First-principles data

| Formula | Space group | Case | Method | Remark | Defect formation energy [eV] |
|---|---|---|---|---|---|
| CuS2 | Pa-3 | neutral Cu vacancy, 24-atom cell, S-rich | SevenNet-l3i5 (machine-learned potential) | - | 0.61 |
| GeSiN2O | P21 | neutral Li interstitial, 30-atom cell, from the pure elements | r²SCAN | doubtful: it includes the strain energy of another functional's geometry | 0.66 |
| Pt$_2$GeSi | Pmma | neutral antisite Si on the Pt sublattice (next to 2 Ge and 4 Si), 32-atom cell, from the pure elements | GGA-PBEsol | - | 3.48 |
| CdHgSSe | R3m | neutral Hg vacancy, 28-atom cell, from the pure elements | GGA-PBE | - | 2.47 |
| CaB6 | Pm-3m | neutral B interstitial, 56-atom cell, B-rich | GGA-PBEsol | - | 3.29 |
| NbW$_3$Se$_8$ | Pmm2 | neutral Se vacancy (site 4 of 4), 24-atom cell, from the pure elements | SevenNet-0 (machine-learned potential) | doubtful: it includes the strain energy of another functional's geometry | 2.32 |
| MgSe2O5 | Pbcn | neutral Mg vacancy, 32-atom cell, from the pure elements | GGA-PBE | doubtful: it includes the strain energy of another functional's geometry | 8.87 |
| löllingite-type RuAs$_2$ | - | neutral N at an interstitial site, 24-atom cell, Ru-rich | GGA-PBE | - | 3.12 |
| Al$_3$BN$_4$ | P-42m | neutral native Al interstitial, under +2.4% of biaxial strain in the (001) plane, 32-atom cell, from the pure elements | GGA-PBEsol | - | 4.23 |
| MoSeTe | P-6m2 | neutral native Mo interstitial, under -0.75% of biaxial strain in the (0001) plane, 24-atom cell, from the pure elements | MACE-MPA-0 (machine-learned potential) | doubtful: it includes the strain energy of another functional's geometry | 2.55 |
| MgCd$_5$S$_3$Se$_3$ | Pm | neutral S vacancy (site 3 of 3), 24-atom cell, from the pure elements | GGA-PBE | doubtful: it includes the strain energy of another functional's geometry | 2.31 |
| HfSn$_2$S$_5$Se | P3m1 | neutral native Hf interstitial, 36-atom cell, from the pure elements | vdW-DF-cx | doubtful: it includes the strain energy of another functional's geometry | -2.27 |
| GeSi$_{11}$ | P3m1 | neutral native Ge interstitial, 36-atom cell, Si-rich | GGA-PBE | - | 2.82 |
| NbSe2 | - | neutral Nb vacancy in a sheet, 36-atom cell, Nb-rich | PET-OMAD-S (machine-learned potential) | - | 4.97 |
| Al$_2$O$_3$ | R3m | neutral Al vacancy (6-fold site), 35-atom cell, Al-rich | GGA-PBE | - | 10.91 |
| AgAl | R-3m | neutral native Ag interstitial, 32-atom cell, Ag-rich | SevenNet-l3i5 (machine-learned potential) | - | 1.96 |
| rock-salt BaS | Fm-3m | neutral Cu at an interstitial site, 32-atom cell, S-rich | LDA | doubtful: it includes the strain energy of another functional's geometry | 2.05 |
| L12 Pd$_3$Au | Pm-3m | neutral Au vacancy, 32-atom cell, Au-rich | LDA | doubtful: it includes the strain energy of another functional's geometry | 2.36 |
| Mg2TiGeO6 | R3 | neutral Ge interstitial, 40-atom cell, from the pure elements | PET-OMat-S (machine-learned potential) | - | 5.12 |
| MgZn2Se3 | P3m1 | neutral Mg vacancy, 24-atom cell, from the pure elements | LDA | doubtful: it includes the strain energy of another functional's geometry | 4.65 |
| TiRh$_3$ | Pm-3m | neutral Ti vacancy, 32-atom cell, Ti-rich | r²SCAN | doubtful | 4.91 |
| CsCaCl$_3$ | Cmmm | neutral Cs vacancy, under -1.5% of biaxial strain in the (110) plane (on the ordered crystal's own axes), 30-atom cell, from the pure elements | PBE+D3(BJ) | doubtful: it includes the strain energy of another functional's geometry | 5.95 |
| Ge$_4$SSe$_7$ | C2 | neutral antisite S on the Se sublattice (site 3 of 4), 36-atom cell, from the pure elements | GGA-PBE | - | -0.08 |
| Mg$_2$Ga$_3$AlO$_8$ | Imm2 | neutral Ga vacancy (6-fold site), 28-atom cell, from the pure elements | PW91 | doubtful: it includes the strain energy of another functional's geometry | 8.68 |
| Sn$_2$GeSiO$_8$ | C2/m | neutral antisite Si on the Sn sublattice, 36-atom cell, from the pure elements | PBE+D3 | - | -2.86 |
| Ga$_2$AlPAs$_2$ | I-4m2 | neutral antisite P on the Ga sublattice, 30-atom cell, from the pure elements | PET-MAD-S 1.6+D3(BJ) (machine-learned potential) | - | 2.47 |
| InGaNAs | P3m1 | neutral Ga-on-As antisite, 36-atom cell, from the pure elements | PET-OMat-S (machine-learned potential) | - | 1.71 |
| InGa$_2$Al$_2$As$_5$ | Cm | neutral As vacancy (next to 4 Ga), 30-atom cell, from the pure elements | GGA-PBEsol | - | 3.18 |
| TiPtSi | F-43m | neutral antisite Ti on the Pt sublattice, 24-atom cell, from the pure elements | r²SCAN | doubtful: it includes the strain energy of another functional's geometry | 4.82 |
| Ba$_3$Si$_6$N$_4$O$_9$ | P3 | neutral N vacancy (site 1 of 2), 44-atom cell, from the pure elements | GGA-PBEsol | - | 6.19 |
| half-Heusler YNiBi | F-43m | neutral Y interstitial, 24-atom cell, from the pure elements | GGA-PBEsol | - | 2.93 |
| ScCu$_3$In$_2$O$_6$ | C2/m | neutral antisite Sc on the In sublattice, 36-atom cell, from the pure elements | r²SCAN | doubtful: it includes the strain energy of another functional's geometry | -5.10 |